First-principles data

K3HfTa2O9 [P-3m1], neutral K vacancy (site 1 of 2), 45-atom cell by r²SCAN => mean outward shift of the defect site's first shell of neighbours 0.037 Å, largest shift of a host atom 0.044 Å
NpRu2Si2 [I4/mmm], (100) surface, 6.2 Å film by r²SCAN => net moment 0.80 μB/atom
Tl2HgSnTe4 [I-42m], (100) surface, 8.4 Å film by mBEEF => calculated smallest direct gap 1.440 eV
LaPd₆Si₄ (lanthanum palladium silicide) [P6̄m2] by r2SCAN+SOC => density of states within about 0.4 eV of the Fermi level 0.421 states/eV per atom
intermetallic Ca₃ZnAl₃Sn₂(101̄0) slab [P6̄2m], 6.3 Å film by r2SCAN+SOC => work function 3.45 eV
LaPtAs (lanthanum platinum arsenide) [P6₃/mmc], Zn-for-As substitution (Zn_As), 1 in 12 by GGA-PBEsol => substitution energy 1.77 eV
intermetallic BaCaCuAl [R3m] by r2SCAN+rVV10 => density of states within about 0.4 eV of the Fermi level 0.866 states/eV per atom
TiCoSi (titanium cobalt silicide) [P4/nmm], neutral antisite Si on the Co sublattice (Si_Co), 24-atom cell by LDA => density of states within about 0.4 eV of the Fermi level 0.650 states/eV per atom
intermetallic ScPd₂Ni [P4/mmm], neutral Ni vacancy (V_Ni), 32-atom cell, from the pure elements by GGA-PBEsol => defect formation energy 1.26 eV
IrCoNi2Al4 [R-3m], neutral Co-on-Ni antisite, 32-atom cell by GGA-PBEsol => density of states within about 0.4 eV of the Fermi level 0.513 states/eV per atom, spin polarisation near the Fermi level -7.09 %, net spin moment of the cell 3.763 μB, largest spin moment on one atom 0.537 μB
intermetallic Zr₂TiGa₂(101) slab [P4/mbm], 5.0 Å film by GGA-PBEsol => net moment 0.00 μB/atom
YTaN₂O(010) slab [Pmc2₁], 10.9 Å film by HSE => ionization energy 5.56 eV